{"formula": "SiMe3(NH2) adsorbed on α-cristobalite SiO2(101) with 4.9 single silanols per nm²", "case": "coverage 0.61 per nm², intact", "xc": "ωB97M-V//r²SCAN+rVV10", "remark": "the same calculation in r2SCAN+rVV10 missed its lab check", "E_ads (negative for stable adsorption) [eV]": -0.83}